Within MACE-MPA-0+D3(BJ) (machine-learned potential), ordered MoSe1.5Te0.5 in P3m1, trigonal (ε_biax = -2.25% in the (0001) plane, all other strains zero) is found to have a strain energy per atom of 12.47 meV per atom and a mean biaxial stress (tension positive) of -4.447 GPa.
O6 Pb1 Sn2 Sr1 in Amm2, orthorhombic was studied in GGA-PBE, where its lattice constant a equals 8.232 Å, its length of lattice vector b equals 5.816 Å, its unit cell dimension c equals 5.854 Å, its mass density equals 7.444 g/cm3 and its average nearest-neighbor distance equals 2.154 Å.
ordered Cs0.5Rb0.5CdF3 in Fm-3m, cubic (uniaxially strained by -1% along [111]) was studied in PW91, where its volume equals 18.4 Å3/atom.
Within GGA-PBE, ordered IrPtGe0.5Si1.5 in Pm, monoclinic is found to have a volume of 15.3 Å3/atom.